Computed values

C1 Ti1 (Fm-3m), solute Rh atoms, chemical-potential range limited by precipitation of the pure elements or by vacancies forming spontaneously, without other compounds as competing phases
functional: optB86b-vdW on r2SCAN geometries
remark: the same calculation in r2SCAN missed its lab check; this route is in doubt
Q (V_Ti mechanism, equilibrium, Ti-rich, from the most stable site): 9.50 eV
equilibrium activation energy for diffusion by the Ti vacancy mechanism, relative to its most stable site (C-rich limit): 8.64 eV

N1 Ti1 (Fm-3m), solute Y atoms, chemical-potential range limited by precipitation of the pure elements or by vacancies forming spontaneously, without other compounds as competing phases
functional: RPBE on r2SCAN geometries
remark: the same calculation in r2SCAN missed its lab check
Q (V_Ti mechanism, equilibrium, Ti-rich, from the most stable site): 5.08 eV
equilibrium activation energy for diffusion by the Ti vacancy mechanism, relative to its most stable site (N-rich limit): 3.32 eV

TiB2 (P6/mmm), dissolved Cd, rich limits set by the pure elements or spontaneous vacancies, ignoring other compounds
functional: optB86b-vdW on r2SCAN geometries
remark: the same calculation in r2SCAN missed its lab check; may not be converged with the cell's size; this route is in doubt
Q (V_Ti mechanism, equilibrium, Ti-rich, from the most stable site): 10.81 eV
equilibrium activation energy for diffusion by the Ti vacancy mechanism, relative to its most stable site (B-rich limit): 7.26 eV

TiSi2 (Cmcm), dissolved Cr, rich limits set by the pure elements or spontaneous vacancies, ignoring other compounds
functional: r2SCAN meta-GGA
remark: this method missed its lab check; this route is in doubt
Q (V_Ti mechanism, equilibrium, Ti-rich, from the most stable site): 9.12 eV
equilibrium activation energy for diffusion by the Ti vacancy mechanism, relative to its most stable site (Si-rich limit): 6.05 eV